Calculated properties

Q: What does PBE give for Cd3PbSe4 (Pm-3m)?
A: The average volume per atom is 25.3 Å³ per atom.